Calculated properties

FeHoO3 perovskite, absolute temperature 300 K
functional: r2SCAN+U
median mean free path of heat carriers: 53 nm
median group speed of heat-conducting phonon modes: 2.9 km/s
thermal-conductivity-weighted median phonon lifetime: 15 ps

YZnSbO in P4/nmm, at 600 K
functional: r²SCAN
50% quantile of the κL-weighted phonon frequency distribution: 59 1/cm
90% quantile of the κL-weighted phonon frequency distribution: 392 1/cm